r²SCAN+rVV10 predicts that the band of the twist of CH2 bonded to two C (mixed with the rock of CH3 bonded to C; bend of CH bonded to two C and Ru; one mode per cell) at the reacting site after the step N-H* + Ru(EtCp)(dmpd) → N-Ru(EtCp)* + Hdmpd (dmpd = 2,4-dimethylpentadienyl) on β-Si3N4(0001) with 6.0 NH2 and 6.0 NH per nm² (1.5 nm² cell) (remark: not checked against measurements; the product may have lower forms) has an infrared intensity (per cell, field normal to the surface) of 0.9 km/mol.
rev-vdW-DF2 predicts that the band of the skeletal bend at N bonded to two C and Mo (mixed with the skeletal bend at Mo bonded to three N and O; torsion of CH3 bonded to N; one mode per cell) at the reacting site before the step O-Mo(NMe2)3* → O-MoH(NMe2)2* + MeN=CH2 (earlier: Mo(NMe2)4 binds at O-H and loses NMe2 as HNMe2) on (101)-oriented alpha-cristobalite SiO2 with 4.9 Q3 Si-OH surface sites per nm² (slab model with a cell area of 1.6 nm²) (remark: not checked against measurements; less sure, as it couples to atoms that were held) has an infrared intensity (per cell, field normal to the surface) of 4.4 km/mol.
rev-vdW-DF2 gives the band of the bend of SiH bonded to Hf and two O (mixed with the antisymmetric Hf-O stretch of O bonded to three Hf and Si; wag of H bonded to Hf and Si; one mode per cell) at the reacting site after the step O-H* + SiH3(NSi2H6) → O-SiH3* + disilazane on hydroxylated monoclinic HfO2(-111), with 2.3 terminal OH and 2.3 bridging OH per nm² (1.3 nm² cell) (remark: not checked against measurements; the product may have lower forms; less sure, as it couples to atoms that were held) an infrared intensity (per cell, field normal to the surface) of 5.5 km/mol.
PBEsol predicts that the band of the torsion of OH bonded to Si (the higher in wavenumber of 2 such; one mode per cell) at the reacting site after the step O-H* + MoO2Cl2 → O-MoO2Cl* + HCl on Si(111) with each topmost Si atom capped by a single OH group (slab model with a cell area of 1.2 nm²) (remark: not checked against measurements; an idealized termination; the product may have lower forms) has an infrared intensity (per cell, field normal to the surface) of 0.0 km/mol.